With r2SCAN+rVV10, we obtain for a neutral missing selenium atom (V_Se) in ordered Cd0.2Zn0.8Se (I-4) a ΔM_tot per vacancy of 0.00 μB. With r2SCAN meta-GGA, we obtain for a neutral missing selenium atom (V_Se) in Sc2AsSe (R-3m) a ΔM_tot per vacancy of 0.00 μB. Calculations on a neutral Cu vacancy in K2Cu2ThSe4 (C2/m) with r2SCAN meta-GGA yield a ΔM_tot per vacancy of 0.00 μB. With r2SCAN+rVV10, we obtain for a neutral missing selenium atom (V_Se) in AgPd2Se4 (silver palladium selenide) (P2/m) a ΔM_tot per vacancy of 0.00 μB.